{"formula": "ZrNi₂Sn intermetallic", "sg": "Fm3̄m, No. 225", "case": "(110)-oriented surface, d_slab = 11.0 Å", "xc": "SevenNet-l3i5 (machine-learned potential)", "surface energy [J/m2]": 1.24}
{"formula": "(112̄0) SnLaSbO₆ surface", "sg": "P312, No. 149", "case": "d_slab = 10.7 Å", "xc": "vdW-DF3-opt2", "remark": "doubtful: it includes the strain energy of another functional's geometry", "surface energy [J/m2]": 1.37}
{"formula": "NiAuSn₄ intermetallic", "sg": "P4/mmm, No. 123", "case": "(101)-oriented surface, d_slab = 3.7 Å", "xc": "PET-OMat-S (machine-learned potential)", "surface energy [J/m2]": 0.43}
{"formula": "WRu12", "sg": "Im-3", "case": "(001) surface, 7.1 Å film", "xc": "DFT-PBEsol", "surface energy [J/m2]": 3.03}
{"formula": "Ta₃Ru₄Al intermetallic", "sg": "P4/mmm, No. 123", "case": "(110)-oriented surface, d_slab = 4.3 Å", "xc": "hybrid DFT (HSE06)", "remark": "doubtful: it includes the strain energy of another functional's geometry", "surface energy [J/m2]": 2.50}
{"formula": "(010) Al₃In₂P₃As₂ surface", "sg": "Cm, No. 8", "case": "d_slab = 8.1 Å", "xc": "hybrid DFT (HSE06)", "surface energy [J/m2]": 0.74}
{"formula": "Hf₅Zn intermetallic", "sg": "P4/mmm, No. 123", "case": "(110)-oriented surface, d_slab = 8.9 Å", "xc": "r²SCAN-L", "remark": "doubtful: it includes the strain energy of another functional's geometry", "surface energy [J/m2]": 1.77}
{"formula": "plutonium nickel carbide (PuNiC₂)", "sg": "Amm2, No. 38", "case": "(010)-oriented surface, d_slab = 6.8 Å", "xc": "DFT (r2SCAN)", "remark": "doubtful: the cell isn't fully relaxed", "surface energy [J/m2]": 1.95}
{"formula": "CoCuSn4", "sg": "R-3m", "case": "(11-20) surface, 6.6 Å film", "xc": "r²SCAN+rVV10", "surface energy [J/m2]": 0.95}
{"formula": "(100) CuPdSrAsSb surface", "sg": "P4/nmm, No. 129", "case": "d_slab = 4.5 Å", "xc": "DFT (r2SCAN)", "surface energy [J/m2]": 0.68}
{"formula": "(010) SnCdTlKTe₄ surface", "sg": "I222, No. 23", "case": "d_slab = 12.6 Å", "xc": "MS1", "remark": "doubtful: it includes the strain energy of another functional's geometry", "surface energy [J/m2]": 0.13}
{"formula": "PdNi₃ intermetallic", "sg": "R3̄m, No. 166", "case": "(112̄0)-oriented surface, d_slab = 3.9 Å", "xc": "MEAM (force field)", "surface energy [J/m2]": 1.76}
{"formula": "(010) Zn₃CdS₂Se₂ surface", "sg": "Cm, No. 8", "case": "d_slab = 5.9 Å", "xc": "SOGGA", "remark": "doubtful: it includes the strain energy of another functional's geometry", "surface energy [J/m2]": 0.45}
{"formula": "Sc2Cu2In", "sg": "P4/mbm", "case": "(100) surface, 10.7 Å film", "xc": "PET-OMAD-S (machine-learned potential)", "surface energy [J/m2]": 1.49}
{"formula": "CdAs2", "sg": "P21/c", "case": "(001) surface, 8.2 Å film", "xc": "DFT-PBEsol", "surface energy [J/m2]": 0.44}
{"formula": "TaIrZn₂ intermetallic", "sg": "F4̄3m, No. 216", "case": "(110)-oriented surface, d_slab = 10.9 Å", "xc": "hybrid DFT (HSE06)", "remark": "doubtful: it includes the strain energy of another functional's geometry", "surface energy [J/m2]": 2.05}
{"formula": "Sc2NiGa", "sg": "P4/mmm", "case": "(110) surface, 6.8 Å film", "xc": "HISS", "remark": "doubtful: it includes the strain energy of another functional's geometry", "surface energy [J/m2]": 1.39}
{"formula": "Mg2RuGa", "sg": "P63/mmc", "case": "(10-10) surface, 11.2 Å film", "xc": "DFT-PBEsol", "surface energy [J/m2]": 1.66}
{"formula": "Ta₂VFe intermetallic", "sg": "Fm3̄m, No. 225", "case": "(110)-oriented surface, d_slab = 8.7 Å", "xc": "MACE-MPA-0 (machine-learned potential)", "surface energy [J/m2]": 2.34}
{"formula": "Zr3N4", "sg": "R-3m", "case": "(11-20) surface, 3.4 Å film", "xc": "HISS", "remark": "doubtful: it includes the strain energy of another functional's geometry", "surface energy [J/m2]": 1.98}
{"formula": "(010) Au₂GeBi₂ surface", "sg": "P1̄, No. 2", "case": "d_slab = 12.0 Å", "xc": "MACE-MPA-0 (machine-learned potential)", "surface energy [J/m2]": 0.38}
{"formula": "(112̄0) Zr₂BTe surface", "sg": "P6₃/mmc, No. 194", "case": "d_slab = 5.4 Å", "xc": "PET-MAD-S 1.6 (machine-learned potential)", "surface energy [J/m2]": 1.89}
{"formula": "hafnium nickel silicide (HfNiSi₃)", "sg": "Cmmm, No. 65", "case": "(100)-oriented surface, d_slab = 3.9 Å", "xc": "hybrid DFT (HSE06)", "remark": "doubtful: it includes the strain energy of another functional's geometry", "surface energy [J/m2]": 1.56}
{"formula": "LaPdIn₂ intermetallic", "sg": "Cmcm, No. 63", "case": "(001)-oriented surface, d_slab = 14.9 Å", "xc": "r²SCAN+D3(BJ)+SOC", "remark": "doubtful: it includes the strain energy of another functional's geometry", "surface energy [J/m2]": 1.30}
{"formula": "Ti6In2O", "sg": "Fm-3m", "case": "(111) surface, 14.3 Å film", "xc": "HISS", "remark": "doubtful: it includes the strain energy of another functional's geometry", "surface energy [J/m2]": 2.23}
{"formula": "Sc₂AgGa intermetallic", "sg": "P4/mmm, No. 123", "case": "(110)-oriented surface, d_slab = 4.7 Å", "xc": "DFT (LDA)", "remark": "doubtful: it includes the strain energy of another functional's geometry", "surface energy [J/m2]": 1.42}
{"formula": "cesium barium iodide (Cs₂BaI₄)", "sg": "C2/m, No. 12", "case": "(010)-oriented surface, d_slab = 12.7 Å", "xc": "DFT (r2SCAN)", "surface energy [J/m2]": 0.23}
{"formula": "MnCo₃ intermetallic", "sg": "R3̄m, No. 166", "case": "(0001)-oriented surface, d_slab = 9.9 Å", "xc": "DFT-PBEsol", "remark": "doubtful: the cells may be in different spin or electronic states, so their differences needn't come from the stated change", "surface energy [J/m2]": 3.03}
{"formula": "TbAl2Si2", "sg": "P-3m1", "case": "(11-20) surface, 4.2 Å film", "xc": "SevenNet-l3i5 (machine-learned potential)", "surface energy [J/m2]": 1.06}
{"formula": "MnAl intermetallic", "sg": "I4₁/amd, No. 141", "case": "(101)-oriented surface, d_slab = 6.6 Å", "xc": "PET-OMat-S (machine-learned potential)", "surface energy [J/m2]": 2.09}
{"formula": "scandium copper zinc silicide (Sc₃CuZn₃Si₂)", "sg": "P6̄2m, No. 189", "case": "(101̄0)-oriented surface, d_slab = 22.1 Å", "xc": "DFT (r2SCAN)", "surface energy [J/m2]": 1.72}
{"formula": "HfIrGe", "sg": "Pnma", "case": "(100) surface, 9.7 Å film", "xc": "BEEF-vdW", "remark": "doubtful: it includes the strain energy of another functional's geometry", "surface energy [J/m2]": 2.03}